strontium gallium tantalate (Sr2GaTaO6) [No. 87] / PBE0 / calculated band gap 6.46 eV
La2Ge2Se [R-3m], at 8 GPa / mBEEF / density of states within about 0.2 eV of the Fermi level 0.324 states/eV per atom